Calculations on the complex formed by H in an interstitial position and Fe in an interstitial position in Si (charge +1, spin 1, about Cs symmetry, nucleus: Si with 1 H at 1.64 Å, 4 Si at 2.36 to 2.55 Å and 1 Fe at 2.44 Å, 2.44 Å from the atom with the most spin) with HSE06 hybrid DFT yield a net spin on the atom (in its Voronoi cell) of -0.062 electrons, a net s spin on the atom (in its PAW sphere) of -0.006 electrons, a net p spin on the atom (in its PAW sphere) of -0.007 electrons and a net d spin on the atom (in its PAW sphere) of -0.013 electrons.
With PBEsol on HSE06 geometries, we obtain for Cl substituting for C in 4H-SiC (4H polytype, charge +2, spin 1/2, on the hexagonal site of C, about Cs symmetry, nucleus: Si with 4 C at 1.88 to 1.90 Å and 1 Si at 2.62 Å, 2.62 Å from the atom with the most spin, mean of 2 alike) a net spin on the atom (in its Voronoi cell) of 0.043 electrons.
Calculations on the complex formed by F in an interstitial position and F substituting for O in m-HfO$_{2}$ (charge +1, spin 1/2, on the O site with 3 Hf at a mean 2.08 Å, about C1 symmetry, nucleus: F with 3 Hf at 2.15 to 2.43 Å and 1 F at 2.29 Å, part of the defect, 3.69 Å from the atom with the most spin) with r²SCAN on HSE06 geometries (remark: a lower, rearranged state exists) yield a net spin on the atom (in its Voronoi cell) of 0.001 electrons.
With HSE06 hybrid DFT, we obtain for P on Si's site in β-Si3N4 (space group P63/m) (charge -2, spin 1/2, about C1 symmetry, nucleus: Si with 4 N at 1.73 to 1.74 Å, 5.55 Å from the atom with the most spin) (remark: this charge is never the stable one) a net spin on the atom (in its Voronoi cell) of 0.001 electrons and a net s spin on the atom (in its PAW sphere) of 0.001 electrons.
Calculations on Sn substituting for Al in alpha-Al$_{2}$O$_{3}$ (charge 0, spin 1/2, about C3 symmetry, nucleus: Sn with 6 O at 2.07 to 2.21 Å, part of the defect and with the most spin) with DD-PBE0 on HSE06 geometries (remark: this charge is never the stable one) yield a net spin on the atom (in its Voronoi cell) of 0.408 electrons.
Calculations on the complex formed by Sn substituting for Si and C substituting for O in alpha-quartz SiO$_{2}$ (space group P3$_{2}$21) (charge +1, spin 1/2, about C1 symmetry, nucleus: Si with 4 O at 1.60 to 1.68 Å, 2.87 Å from the atom with the most spin) with HSE06 hybrid DFT (remark: this charge is never the stable one) yield a net spin on the atom (in its Voronoi cell) of 0.010 electrons, a net s spin on the atom (in its PAW sphere) of 0.002 electrons, a net p spin on the atom (in its PAW sphere) of 0.004 electrons and a net d spin on the atom (in its PAW sphere) of 0.003 electrons.
With DD-PBE0 on HSE06 geometries, we obtain for a vacancy of Si in HfSiO4 (space group I41/amd) (charge -3, spin 1/2, about Cs symmetry, nucleus: Si with 4 O at 1.62 to 1.63 Å, 3.73 Å from the atom with the most spin) (remark: this charge is never the stable one) a net spin on the atom (in its Voronoi cell) of 0.009 electrons.